First-principles data

## NiSe (P6₃/m)
r2SCAN meta-GGA results
formation energy per atom: -0.28 eV atom⁻¹
measured: NiSe (phase not stated): formation enthalpy = -14.1 kcal/mol (298 K)

## FrTl₂Cl₃ (I4/mmm), (100) surface, 4.7 Å film
HSE06 hybrid DFT results
calculated band-gap energy: 4.57 eV

## Hf₃NbC₂Si₂ (P3m1), (112̄0) surface, 4.8 Å film
optB88-vdW results
electronic DOS in a window of about ±0.2 eV centered on the Fermi energy: 0.735 states/eV per atom

## BaAgVTe₃ (P2₁/m), (001) surface, 9.5 Å film
MS1 results
largest on-site spin moment: 2.077 μB

## Ru₆CoAg (P4/mmm), gold substituting for silver (Au_Ag), 1 in 4
mBEEF results
electronic DOS in a window of about ±0.4 eV centered on the Fermi energy: 1.159 states/eV per atom

## Pd₂GeO₆, neutral vacant oxygen site (Va_O) (next to 2 Ge and 1 Pd) in a sheet, 27-atom cell, from the pure elements
DFT (PBEsol) results
defect formation enthalpy ΔHf: 2.61 eV

## LiMnO₂ (Fddd), zinc substituting for lithium (Zn_Li), 1 in 8
r2SCAN+rVV10 results
total magnetization of the cell: 1 μB
largest on-site spin moment: 4.147 μB

## Cs₂PbSbH (P2₁/m), (010) surface, 13.9 Å film
r2SCAN meta-GGA results
VBM depth below vacuum: 2.66 eV

## BiF2Cl (Cmcm), (001) surface, 10.8 Å film
vdW-DF3-opt1 results
VBM depth below vacuum: 8.16 eV

## Hf₆TiN₇ (R3̄m), oxygen substituting for nitrogen (O_N) (site 2 of 4), 14.3% O
DFT-LDA results
electronic DOS in a window of about ±0.4 eV centered on the Fermi energy: 0.343 states/eV per atom

## Cr₂PdTe₆ (P3̄1m)
r2SCAN+rVV10 results
cell volume per atom: 25.8 A^3/atom

## KLaTi₂O₆ (P4/mmm)
r2SCAN meta-GGA results
lattice constant a: 3.906 Å
length of lattice vector c: 7.839 Å